Formula & Space group & Functional & Remark & Result \\
\hline
Pt$_{5}$AlSi & P4/mmm, #123 & r²SCAN+SOC & - & formation energy from the elements -0.70 eV per atom \\
Hf$_{2}$VRu & P4/mmm, #123 & SevenNet-l3i5 (machine-learned potential) & not the ground state & volume per atom 17.2 A^3/atom \\